Simulation summary

r²SCAN+D3(BJ) run on Al2SeS (space group P-6m2) finished: effective mass of electrons = 0.76 mₑ
PBE run on In2GeSiO7 (space group Cm), -1.5% equibiaxial strain in (100) finished: d_max from In to its first coordination shell = 2.298 Å, strain component in the direction normal to (100) = 1.450 %
optB88-vdW run on Sc3V3Bi2 (space group Amm2) (remark: doubtful) finished: average volume per atom = 20.2 Å^3/atom
LDA (VWN)+U run on CdNiO2 (space group R-3m), +1.2% equibiaxial strain in (0001) finished: net magnetization = 0.00 Bohr magnetons per atom
SevenNet-l3i5 (machine-learned potential) run on ScCu2InO4 (space group C2/m) (remark: without LO-TO splitting) finished: ω_max(Γ) = 652 cm⁻¹
PBEsol run on NaCl-type AgCl, +1.5% uniaxial deformation along [110] finished: crystal density = 5.891 g/cm³, mean nearest-neighbour (NN) spacing = 2.715 Å, minimum first-shell coordination distance d_min of Cl = 2.715 Å, d_max from Cl to its first coordination shell = 2.728 Å, average transverse strain = -0.686 %; vs lab value: unstrained AgCl (cerargyrite, Fm-3m): density 5.6 g/cm³
PBEsol+D3(BJ) run on P2O3, sheet finished: E_vac − E_CBM = 2.44 eV
r2SCAN run on LiNb2O5 (space group Cmmm), +1.5% uniaxial deformation along [010] finished: DOS within ~0.2 eV of E_F = 0.218 states/eV per atom, energy difference ΔE with respect to the unstrained lattice = 2.274 meV/atom, uniaxial stress (tension positive) = 3.776 GPa
PET-OMat-S (machine-learned potential) run on ZrTi3O8 (space group Pm) finished: average volume per atom = 18.1 Å^3/atom
r2SCAN run on RhCu2Al3 (space group Fmm2) finished: DOS within ~0.2 eV of E_F = 0.265 states/eV per atom
HSE06@PBE run on Ge2Bi2Te5 (space group Cm), +1.5% uniaxial deformation along [100] finished: computed E_g = 0.45 eV
HSE06@PBE run on SnGe3TeSe3 (space group Pm), +1.6% equibiaxial strain in (001) finished: computed E_g = 1.17 eV